DFT results

| crystal | space group | case | method | remark | log10 of the vacancies per host atom needed to trap half of the P (100 °C) | log10 of the vacancies per host atom needed to trap half of the P (400 °C) | log10 of the vacancies per host atom needed to trap half of the P (800 °C) |
|---|---|---|---|---|---|---|---|
| TaN | P-6m2 | P trapped at a vacancy of Ta | PBEsol on rescaled r2SCAN geometries | not checked against measurements; the small cell strains the interstitial, raising its energy | -83.6 | -46.7 | -29.7 |